First-principles data

With PBEsol, we obtain for the step edge parallel to [3-31] between (110) terraces of MoSi2 (C11b structure, unreconstructed, one layer high, from the vicinal (4 3 -3) surface with terraces 7.9 Å wide, mean over the Si atoms with 8 neighbours within 3.13 Å) a displacement Δz from the ideal bulk site along the outward normal of the vicinal surface of -0.04 angstrom and a mean bond strain with respect to the bulk crystal of -0.7 %.